Calculated properties

Compound & Space group & Case & Theory & Remark & Result \\
\hline
magnesium aluminum niobium oxide (Mg2AlNbO6) & #146 & temperature: 300, grain: 20 & r2SCAN meta-GGA & - & lattice thermal conductivity along c at 300 K by the Boltzmann equation in r2SCAN 7.47 W/(m K) \\
Ag3Sn & P63/mmc & - & r2SCAN+rVV10 & - & net moment 0.00 μB per atom \\
Sc2MoOs3 & P-3m1 & - & r2SCAN+rVV10 & - & volume 15.7 Å³ per atom \\
manganese rhodium oxide (Mn2RhO6) & #136 & - & r2SCAN+U & - & energy of formation -1.55 eV per atom \\
AlSi3Te6 & #149 & - & r2SCAN+D4 & - & shear modulus 17 GPa; Young's modulus 42 GPa \\
Cd2HfCN4 & #164 & - & r2SCAN, without spin-orbit coupling, over all directions & - & mean electron mass 0.41 electron masses \\
intermetallic TaZn3 & #221 & - & r2SCAN meta-GGA & - & energy of formation -0.11 eV per atom \\
(101) Mo2Hf2KRbCs2N8 surface & #29 & - & r2SCAN meta-GGA & perhaps lowered by a distortion & surface energy 1.16 J/m² \\
PdGeTe & P213 & - & r2SCAN+rVV10 & - & shear modulus 44 GPa; Young's modulus 116 GPa \\
NaPt2Si2 & I4/mmm & - & r2SCAN meta-GGA & - & energy of formation -0.64 eV per atom \\
Mg5ZnSn6Sb12 & I-4 & (116) surface & r2SCAN meta-GGA & - & surface energy 0.52 J/m² \\
Pt3PdLa2Li2O8 & #25 & - & r2SCAN meta-GGA & - & shear modulus 57 GPa; Young's modulus 153 GPa \\